- intermetallic YCuTl5 (P4/mmm), same cell size and shape as YCuIn5: HSE06 (remark: doubtful) density of states within about 0.2 eV of the Fermi level 0.413 states/eV per atom
- RhNiCd2 (P4/mmm): PBEsol bulk modulus 150 GPa